First-principles data

Q: What does r2SCAN+rVV10 give for Co2Se2ICl(001) surface (space group Pmm2)?
A: The γ_surf is 0.2 J m-2.

Q: What does r2SCAN meta-GGA give for Au2AsP2 (space group C2/m)?
A: The crystallographic density D_x is 8.78 g cm⁻³, the energy above the convex hull of competing phases is -31 meV/atom, the cohesive energy E_c is 3.45 eV atom⁻¹ and the density of states at the Fermi energy is 0.01 per eV per atom.

Q: What does GGA-PBEsol give for Sc7La8CaO24 (space group P-1)?
A: The rigidity modulus is 70 GPa and the Young's modulus is 184 GPa.

Task: estimate the the study of doping limits (r2SCAN+rVV10, against HSE06's band edges) result for Zn3TeS2 (space group Cc).
Answer: n-type Fermi-level pinning position below the conduction band edge 0.26 eV, p-type dopability limit above the valence band edge -0.34 eV and lesser of the p-type doping limit above E_V and the n-type doping limit below E_C -0.34 eV

Task: estimate the r2SCAN meta-GGA result for AlMn6Ge (space group Cmmm).
Answer: crystallographic density D_x 6.81 g cm⁻³, energy above the convex hull of competing phases -6 meV/atom, cohesive energy E_c 3.53 eV atom⁻¹ and density of states at the Fermi energy 0.45 per eV per atom

Q: What does HSE06 hybrid DFT give for KNbS2 (space group P63/mmc)?
A: The calculated minimum vertical gap between the valence and conduction bands is 1.60 eV and the calculated SOC-corrected band gap is 1.29 eV.

Task: estimate the HSE06 hybrid DFT result for AlAg2BSe4 (space group I-4).
Answer: calculated minimum vertical gap between the valence and conduction bands 2.45 eV

Task: estimate the HSE06 with spin-orbit coupling result for NbAgRb2Se4 (space group Fddd).
Answer: calculated electronic band gap 2.6 eV

Q: What does r2SCAN meta-GGA give for the point defect V(Mg)^0 in SnAg3Mg4 (space group R-3m) (under magnesium-rich conditions)?
A: The E_form is 0.6 eV.

Task: estimate the r2SCAN+rVV10 result for ZrPbO4(111) surface (space group P2/c).
Answer: γ_surf 1.3 J m-2

Task: estimate the r2SCAN meta-GGA result for FeNaK2O3 (space group Cmme).
Answer: degree of elongation of the equilibrium particle shape 1.3, Wulff shape flatness 1.123, Wulff-averaged surface energy 0.65 J m-2, ΔE_f (5 nm particle) -1.579 eV atom⁻¹ and sphericity Ψ of the equilibrium particle shape 0.90

Q: What does r2SCAN+rVV10 give for In2CuLiTe4 (space group I-4)?
A: The ionisation energy of a hydrogen-like donor is 14.4 meV, the orbit radius of a donor electron in the hydrogenic model is 45.0 Å and the static dielectric constant for point-charge screening is 11.1.